First-principles data

optPBE-vdW predicts that BrK3O (space group P4/mbm) has a theoretical widest gap near the Fermi level of 0.922 eV and a theoretical gap between filled and empty levels of 0.922 eV.
HSEsol gives F6FrOs (space group R-3) a theoretical band gap of 3.50 eV.
rev-vdW-DF2 gives a (1 0 0) slab of dreyerite (BiO4V) (11.0 Å film) an ionization energy of 7.65 eV.
DFT-PBEsol predicts that PPd2 (1 1 1) (space group Fm-3m) (9.8 Å film) has a surface energy of 0.89 J/m².
HISS predicts that GePt2Y (1 1 0) (space group Pnma) (7.6 Å film) has a theoretical band gap of 0.00 eV.
HSE12s predicts that CoRhW (space group Imm2) has a magnetic moment of 0.66 μB per atom.
BEEF-vdW predicts that the neutral Au vacancy (next to 6 Bi and 2 Rh) in Au2Bi4Rh (space group C2/m) (28-atom cell, from the pure elements) (remark: doubtful: it includes the strain energy of another functional's geometry) has a formation energy of 0.01 eV.
r2SCAN+rVV10 predicts that a Cr atom occupying a Ga lattice site in Ga2Se2Te (space group I4_1md) (1 in 16) has a net spin moment of the cell of 3 μB and a largest spin moment on one atom of 3.022 μB.
DFT-r2SCAN gives BaNiSn (0 0 1) (space group P2_13) (3.4 Å film) (remark: doubtful) a density of states within about 0.2 eV of the Fermi level of 1.046 states/eV per atom.
DFT-PBEsol gives Fe4Si2Zr (1 0 0) (space group P4_2/mnm) (3.4 Å film) a mean distance to the nearest neighbour of 2.270 Å, a distance between the film's outermost nuclei of 2.700 Å and a shortest distance between two atoms of 2.198 Å.
DD-RSH-CAM predicts that AlN (space group R3m) has a theoretical widest gap near the Fermi level of 6.154 eV and a theoretical gap between filled and empty levels of 6.154 eV. When AlN (wurtzite, P63mc) is measured, the band gap is 6.2 eV (298 K).
MACE-MPA-0 (machine-learned potential) predicts that Cr2FeSe4 (space group C2/m) has a volume of 19.2 Å³ per atom.
DFT-PBEsol predicts that a neutral Ti-on-Si antisite defect in Rh2SiTi (space group I4/mmm) (32-atom cell, from the pure elements) has a formation energy of 0.92 eV.
HISS predicts that the (001) surface of Sr2Sc2O5 (space group C2/m) (11.1 Å film) has a theoretical smallest direct gap of 5.298 eV.
DFT-r2SCAN gives a S atom occupying a N lattice site in ordered Sc1.5Al0.5N (space group P6_3/mmc) (1 in 16) a substitution energy of 1.33 eV.
DFT-HSE06 gives tetragonal O3W (1 0 1) (space group P4/ncc) (6.6 Å film) a theoretical smallest direct gap of 3.688 eV. In experiments on bulk O3W (P21/c), the smallest direct gap is 3.5 eV (direct optical gap, photoelectrochemical).